Q: What does RPBE//rev-vdW-DF2 give for the reaction RuO4* → RuO3* + O* on Al/Ru-terminated RuAl(110) (remark: this method puts whole depositions too far uphill)?
A: The ΔrE for separately adsorbed species is -0.53 eV.

Task: estimate the r2SCAN+rVV10//rev-vdW-DF2 result for the reaction cyclo[C(CH3)(NCH3)N(CH3)SiH]* → SiHN(C(CH3)(NCH3))(CH3)* on Ni/Si-terminated NiSi(010) (axes b < a < c) (remark: not checked against measurements).
Answer: ΔrE for separately adsorbed species -0.70 eV

Q: What does RPBE//r2SCAN+rVV10 give for the reaction Et* + H* → C2H6 (ligand's removal by adsorbed hydrogen; following C2H6 → Et* + H*) on unpassivated Al(111) surface (A = 1.10 nm² per surface cell) (remark: not checked against measurements)?
A: The overall reaction energy, products separated is -1.24 eV, the ΔEr to the adsorbed product state, prior to desorption is -1.16 eV and the desorption energy of the gaseous product is -0.07 eV.

Q: What does optB88-vdW//rev-vdW-DF2 give for the reaction CH2NH2* → CH2NH* + H* on Al-terminated D023-ZrAl3(110) (remark: not checked against measurements)?
A: The ΔrE for separately adsorbed species is 0.22 eV.

Q: What does optB88-vdW//rev-vdW-DF2 give for the decomposition of CH3OH* to CH3O* + H* over Rh(111) in the presence of coadsorbed cyclopentadienyl (Cp) at 1.9 nm⁻² (in-plane cell area 1.57 nm²) (remark: not checked against measurements)?
A: The ΔrE for separately adsorbed species is -0.07 eV.

Task: estimate the RPBE//rev-vdW-DF2 result for CH3OH* + O* → CH3O* + OH* over Ru(10-15) at an O precoverage of 8.9 per nm² (in-plane cell area 1.35 nm²) (remark: not checked against measurements; the layer rearranges into a higher form than its reference, and a lower one may exist; the search may have missed a lower arrangement of the layer).
Answer: ΔrE for separately adsorbed species -0.36 eV

Task: estimate the rev-vdW-DF2 result for the forward step Co(CH3CH(CH3)NCHCNCH(CH3)CH3)* → Co* + CH3CH(CH3)NCHCNCH(CH3)CH3* on the mixed Co/Si-terminated CoSi2(110) surface (remark: this method puts whole depositions too far uphill).
Answer: ΔrE for separately adsorbed species -0.69 eV

Task: estimate the r2SCAN on r2SCAN+rVV10 geometries result for the reaction Si-O + CH3OH → Si-OCH3 + H-O of one molecule with one Si-O bond in carbon-bridged OSG (SiCOH) with bridging CH2:O = 1:3 (model Si32C16O48H32) (for one reaction site picked to give a low-energy product, where O joining 2 Si at 135° is displaced from Si bonded to 3 O and 1 C, breaking a 1.64 Å bond) (remark: the same calculation in r2SCAN+rVV10 missed its lab check on reaction energies; the glass is a bond-switching model).
Answer: product-state energy with the free molecule plus empty glass as the zero of energy (negative = more stable) 0.05 eV

Task: estimate the r2SCAN+rVV10//rev-vdW-DF2 result for Mo(NH3)(PF3)_ads → Mo(NH3)_ads + PF3_ads on Mo2N(001) (β phase, Mo/N surface termination) (remark: this method puts whole depositions too far uphill).
Answer: ΔrE for separately adsorbed species -0.11 eV

Q: What does PBE0-D3(BJ) on r2SCAN+rVV10 geometries give for the reaction As-Se + H2 → As-H + H-Se of one molecule with one As-Se bond in amorphous As2Se3 (at one 2.46 Å bond picked as typical, with the attacked As bonded to 3 Se, and the leaving Se to 1 Se and 1 As at an angle of 108° to the bond) (remark: the same calculation in r2SCAN+rVV10 missed its lab check on reaction energies; a learned potential made the glass)?
A: The product-state energy with the free molecule plus empty glass as the zero of energy (negative = more stable) is 0.13 eV.

Q: What does RPBE//rev-vdW-DF2 give for the H2O* → OH* + H* elementary reaction on Si-terminated PtSi ((011) facet, axes b < a < c) with an Si precoverage of 15.8 per nm² (in-plane cell area 1.58 nm²) (remark: not checked against measurements; the surface itself rearranges; the layer rearranges into a lower form than its reference; an adsorbed state may be short-lived; the search may have missed a lower arrangement of the layer)?
A: The ΔrE for separately adsorbed species is -1.55 eV.

Q: What does r2SCAN+rVV10//rev-vdW-DF2 give for the reaction Ti(cyclo[CCHCHCHCHCH])(C6H6)* → Ti(C6H6)* + cyclo[CCHCHCHCHCH]* on Si-terminated TiSi(210) (axes b < c < a) (remark: this method puts whole depositions too far uphill; an adsorbate's ring lies on the surface, and has nearly left its metal)?
A: The ΔrE for separately adsorbed species is -0.05 eV.

Task: estimate the optB88-vdW//rev-vdW-DF2 result for isomerization of the cyclic adsorbate cyclo[C(CH)CCCCH(O)]* to ring-opened CHC(C)CH(O)CC* on Ir(100) (remark: not checked against measurements).
Answer: ΔrE for separately adsorbed species -0.20 eV

Q: What does r2SCAN+rVV10//rev-vdW-DF2 give for CCHCHCCHC* dissociation into CHCCHCHC* and C* on Mo/Si-terminated t-MoSi2(110) (remark: not checked against measurements)?
A: The ΔrE for separately adsorbed species is -0.01 eV.

Task: estimate the HSE06-D3(BJ)//r2SCAN+rVV10 result for the reaction ZrCp(NMe2)3 → Zr(C5H5)(NMe2)2* + NMe2* (dissociative adsorption) on clean α-quartz SiO2(0001) terminated with Si–O–Si bridges (in-plane supercell area of 1.44 nm²) (remark: not checked against measurements; another bond may react more easily; may be largely strain).
Answer: reaction energy ΔE (separated reactants → product) 2.09 eV

Task: estimate the r2SCAN+rVV10 result for the reaction O-Sn(iPr)(NMe2)2* + H2O → O-Sn(iPr)(NMe2)(OH)* + HNMe2 (co-reactant's ligand exchange; following O-H* + Sn(iPr)(NMe2)3 → O-Sn(iPr)(NMe2)2* + HNMe2; the grafted Sn is bonded to one O of the surface) on hydroxylated rutile SnO2(110) with 4.7 terminal OH and 4.7 μ-OH per nm² (A = 1.29 nm² per surface cell) (remark: not checked against measurements; other bonds change too; sensitive to the slab's thickness).
Answer: reaction energy with both reactants and products at infinite separation -0.27 eV, energy change from separated reactants to products still adsorbed on the surface -1.05 eV and desorption energy of the gaseous product 0.77 eV

Q: What does RPBE//rev-vdW-DF2 give for the elementary step Al(Me-amd)(C2H5)* → Al(C2H5)* + Me-amd* on the Al-terminated NiAl(100) surface (Me-amd: N,N'-dimethylacetamidinate) (remark: this method puts whole depositions too far uphill)?
A: The ΔrE for separately adsorbed species is -0.45 eV.

Task: estimate the rev-vdW-DF2 result for the reaction cyclo[CH(SiI)CHCHCHCH]* → cyclo[CH(Si)CHCHCHCH]* + I* on Si-terminated Mo5Si3(110) (remark: not checked against measurements; a bond is so stretched that an adsorbate may be little more than its pieces).
Answer: ΔrE for separately adsorbed species -0.47 eV

Task: estimate the rev-vdW-DF2//r2SCAN+rVV10 result for the reaction CH3* + H* → CH2* + H2(g) (elimination from an adsorbed fragment; the group's H leaves with the other site's H) at two bonded surface atoms (Si-CH3 and C-H) on otherwise H-covered 4H-SiC(11-20) (1.07 nm² cell) (remark: not checked against measurements).
Answer: energy of reaction to the separated products at the best site found 3.13 eV

Task: estimate the r2SCAN on r2SCAN+rVV10 geometries result for the reaction Si-O + HBr → Si-Br + H-O of one molecule with one Si-O bond in vitreous HfSiO4 (one bond chosen as representative, 1.6 Å long, coordination 4 O at the attacked Si and 2 Si at the leaving O, angle at that O 131°) (remark: the same calculation in r2SCAN+rVV10 missed its lab check on reaction energies; a learned potential made the glass; the search is unsure in glasses with a metal; the molecule splits at another bond first; the attacked bond doesn't fully break).
Answer: product-state energy with the free molecule plus empty glass as the zero of energy (negative = more stable) 1.96 eV

Q: What does RPBE//r2SCAN+rVV10 give for the etch step (*N)3Si(NH2) + HCl(g) → (*N)3SiCl + NH3(g) (HCl replacing NH2) on a-Si3N4 surface at coverages of 4.3 nm⁻² for NH2 and 4.3 nm⁻² for NH (reaction site: Si, initial bonds to N: 1.72, 1.75, 1.77 and 1.77 Å, bond broken: 1.72 Å, cell area: 1.16 nm²) (remark: not checked against measurements; its edge-sharing tetrahedra may be unusually reactive; one patch of a glass that a learned potential made; one site of one small amorphous model; the surface is metastable, as it has a lower form)?
A: The E_rxn (non-interacting products minus non-interacting reactants) is -0.59 eV, the relative energy of the adsorbed product state (separated reactants = 0) is -0.69 eV and the desorption energy of the gas-phase product is 0.09 eV.

Q: What does PBE0-D3(BJ) on r2SCAN+rVV10 geometries give for the reaction In-O + HCl → In-Cl + H-O of one molecule with one In-O bond in vitreous In2O3 (for one 2.27 Å In–O linkage taken as typical, its attacked In having 5 bonds to O and its outgoing O bridging 4 In at 89°, 92° and 115° to the linkage) (remark: the same calculation in r2SCAN+rVV10 missed its lab check on reaction energies; a learned potential made the glass; other bonds change too; the search is unsure in glasses with a metal; the molecule falls apart with no barrier)?
A: The product-state energy with the free molecule plus empty glass as the zero of energy (negative = more stable) is 0.83 eV.

Q: What does r2SCAN+rVV10//rev-vdW-DF2 give for the reaction cyclo[C(CH3)N(CH3)SiN(CH3)]* → SiN(C(CH3)(NCH3))(CH3)* on Ni(111) (remark: not checked against measurements)?
A: The ΔrE for separately adsorbed species is -0.24 eV.

Task: estimate the RPBE//r2SCAN+rVV10 result for the ligand transfer F* + Al(CH3)3 → CH3* + AlF(CH3)2, which hands CH3 to a top Al atom (originally bonded to 2 O and 2 F; already with 2 CH3 in place of as many F) on (0001) surface of fluorinated α-Al2O3, 10.2 F atoms/nm² (surface area of 1.37 nm² per cell) (remark: not checked against measurements; other bonds change too; the product has a lower form; the starting surface has a lower form).
Answer: energy of the separated products relative to the separated reactants 3.40 eV and product desorption energy 1.40 eV

Task: estimate the rev-vdW-DF2 result for the reaction Al(C2H5)2(dmap)* → Al(C2H5)2* + dmap* on Al/Cu-terminated θ-CuAl2(101) (dmap: 1-dimethylamino-2-propoxide) (remark: this method puts whole depositions too far uphill).
Answer: ΔrE for separately adsorbed species 0.19 eV

Q: What does RPBE//rev-vdW-DF2 give for the reaction Al(CH3)Cl* → Al(CH3)* + Cl* on Al/Cu-terminated η2-CuAl(001) (axes b < c < a) (remark: this method puts whole depositions too far uphill)?
A: The ΔrE for separately adsorbed species is -0.05 eV.

Task: estimate the r2SCAN+rVV10 result for the reaction Mg-O + HCl → Mg-Cl + H-O of one molecule with one Mg-O bond in amorphous MgSiO3 (at one 1.88 Å bond picked for a low product, with the attacked Mg bonded to 4 O, and the leaving O to 1 Si and 2 Mg at angles of 118° and 119° to the bond) (remark: this method missed its lab check on reaction energies; a learned potential made the glass; other bonds change too; the search is unsure in glasses with a metal; the molecule splits at another bond first; the attacked bond doesn't fully break).
Answer: product-state energy with the free molecule plus empty glass as the zero of energy (negative = more stable) -1.76 eV

Task: estimate the rev-vdW-DF2//r2SCAN+rVV10 result for the reaction O-H* + Mn(EtCp)2 → O-Mn(EtCp)* + EtCpH (first ligand exchange) on hydroxylated m-HfO2(-111) with 2.3 terminal and 2.3 bridging OH groups per nm² (A = 1.31 nm² per surface cell) (remark: not checked against measurements; the gas's spin state is unsure).
Answer: reaction energy with both reactants and products at infinite separation -0.90 eV, reaction energy for the lowest-energy site found, between separated reactants and separated products -1.02 eV and energy change from separated reactants to products still adsorbed on the surface -1.26 eV

Task: estimate the rev-vdW-DF2//r2SCAN+rVV10 result for the reaction InMe3 → InMe2* + Me* (dissociative adsorption) on bare (001) surface of monoclinic WO3 (A = 1.08 nm² per surface cell) (remark: not checked against measurements; charge probably enters the slab's conduction band, so it's sensitive to the k-mesh and method).
Answer: reaction energy for the lowest-energy site found, from separated reactants to product -2.04 eV

Q: What does r2SCAN+rVV10 give for the reaction SnCl4(g) → SnCl3* + Cl* (dissociative adsorption) at the two atoms of one dimer (bare Ge and bare Ge) on otherwise H-terminated Ge(001)-(2×1) (A = 2.56 nm² per surface cell) (remark: not checked against measurements)?
A: The reaction energy from separated reactants to product is -2.64 eV.

Task: estimate the r2SCAN+rVV10 result for the reaction O-H* + O-Ga(OH)2* → (O)2Ga(OH)* + H2O (condensation; following O-H* + GaMe3 → O-GaMe2* + CH4 and then O-GaMe2* + H2O → O-GaMe(OH)* + CH4 and then O-GaMe(OH)* + H2O → O-Ga(OH)2* + CH4; the grafted Ga is bonded to one O and one OH of the surface) on hydroxylated β-Ga2O3(010) surface (5.8 terminal OH nm⁻², 5.8 bridging OH nm⁻²) (A = 1.37 nm² per surface cell) (remark: not checked against measurements; may be largely strain).
Answer: overall reaction energy, products separated 1.77 eV, ΔEr to the adsorbed product state, prior to desorption 0.41 eV and desorption energy of the gaseous product 1.36 eV

Q: What does RPBE//rev-vdW-DF2 give for N2H4* + Br* → NH2NH* + HBr* over Mo(321) at an Br precoverage of 6.3 per nm² (in-plane cell area 1.11 nm²) (remark: not checked against measurements)?
A: The ΔrE for separately adsorbed species is 0.87 eV.